DFT results

Crystal; Space group; Case; Functional; Remark; Result
Pt₂Sc₃; -; (101̄0)-oriented slab, t ≈ 12 Å, outermost Pt atoms replaced with Ag; vdW-DF3-opt2; -; DOS within ~0.2 eV of EF 0.948 states/eV per atom
Al₃GaIn₂N₆; No. 6; neutral Nᵢ center, cell size N_atoms = 24; r²SCAN+D4; -; "net magnetic moment of the simulation cell (spin only) 1 μ_B; largest on-site spin moment 0.413 μ_B"
As₂B₄PSb; No. 25; neutral As_Sb center, 32-atom simulation cell, with respect to the elemental phases; vdW-DF-cx; doubtful: it includes the strain energy of another functional's geometry; formation enthalpy -1.13 eV
Al4PAs3; P3m1; (11-20) surface, 9.9 Å film; r²SCAN+rVV10; -; EA 3.78 eV
CsCl-type LiPb; -; In_Pb center, 1 out of 16; HSE06; -; substitution energy E_sub 0.05 eV
ordered Cs₀.₅K₀.₅C; No. 62; (010) surface, 11.7 Å slab; HISS; -; computed minimum vertical band gap 3.870 eV
CaB2N3H13; P21/c; C substituting for N (site 3 of 3), 1 in 12; rMS-RPBEl; -; computed energy gap between occupied and unoccupied states 2.556 eV
Ag2CdGeS2Se2; Fmm2; -; HSE06; -; computed electronic band gap 1.20 eV